DFT results

| crystal | symmetry | system | functional | remark | work function [eV] |
|---|---|---|---|---|---|
| MgRu₂Al₃ | P4/mmm | (110) surface, 8.7 Å film | DFT-LDA | - | 4.62 |
| Pt₆Cu₅Sb | - | (001) slab, about 12 Å thick (on the ordered crystal's own axes), with Ni for the outermost Cu | HSE06 hybrid DFT | doubtful | 4.88 |
| Ni₂AuAgSn₄ | C2/m | (010) surface, 6.1 Å film | r²SCAN+rVV10 | - | 4.38 |
| Ta4GaB | P4/mcc | (101) surface, 9.6 Å film | r2SCAN meta-GGA | - | 3.82 |
| Y₄RuNi₃ | P4/mmm | (110) surface, 4.7 Å film | r²SCAN+rVV10 | - | 3.12 |
| H2CoO2 | P-3m1 | sheet, 2 layers | DFT-LDA | - | 2.00 |
| Sc2ZrIn | I4/mmm | (100) surface, 10.9 Å film | HSE06 hybrid DFT | - | 3.46 |
| L12 Mn3Sb | Pm-3m | (111) surface, 4.3 Å film | HSE06 hybrid DFT | - | 3.93 |
| Pt₂ZnGe₂ | P-3m1 | (0001) surface, 10.3 Å film | r2SCAN meta-GGA | doubtful | 4.74 |
| Zr₂NbCN₂ | P-3m1 | (10-10) surface, 11.1 Å film | optB88-vdW | - | 3.70 |
| ScInAl | - | (11-20) film, about 14 Å thick, with Cd for the outermost Al | HISS | - | 4.44 |
| ordered Hf₀.₅Zr₁.₅Au | P4mm | (110) surface, 9.2 Å film | r²SCAN+rVV10+SOC | - | 3.96 |